{"compound": "m-ZrO2", "system": "Cl substituting for O, charge 0, spin 1/2, on the O site with 3 Zr at a mean 2.09 Å, about C1 symmetry, nucleus: Zr with 7 O at 2.06 to 2.28 Å, 3.12 Å from the atom with the most spin", "method": "HSE", "remark": "hardly checked against measurements for such a metal; much of the isotropic part may be the PAW potential's error; the isotropic part is numerically unsure by about 3 MHz; the orbital term is left out, and may be large; the isotropic part lacks core polarization", "a_iso(⁹¹Zr) [MHz]": 30.8}